According to PBEsol (partly with r²SCAN force constants) + T-matrix and Boltzmann transport, Mn on Si's site in 4H-SiC (space group P63mc) (4H polytype, quasi-cubic (k) Si site, charge -1, 4 unpaired electrons, no free-carrier scattering, 1e20 defects/cm³, averaged over directions) (remark: the same calculation in r2SCAN missed its lab check on dopants that give free carriers; the defect's scattering is probably a little low; leaves out scattering by the defect's spin or reorientation; rough, as its electronic state depends on the k-points; rough, as an atom is too loosely held to be harmonic; sensitive to a small gap between the defect's levels) has a κ<sub>L</sub> at 200 K of 97.9 W m⁻¹ K⁻¹, a κ<sub>L</sub> at 400 K of 74.3 W m⁻¹ K⁻¹ and a κ<sub>L</sub> at 600 K of 59.9 W m⁻¹ K⁻¹.

According to r²SCAN + T-matrix and Boltzmann transport, C<sub>i</sub> in bixbyite In<sub>2</sub>O<sub>3</sub> (defect charge +4, concentration 1e20 cm⁻³, carrier-phonon scattering not included) (remark: this method missed its lab check on dopants that give free carriers; the defect's scattering is probably a little low) has a κ<sub>L</sub> at 200 K of 12.4 W m⁻¹ K⁻¹, a κ<sub>L</sub> at 400 K of 6.92 W m⁻¹ K⁻¹ and a κ<sub>L</sub> at 600 K of 5.06 W m⁻¹ K⁻¹.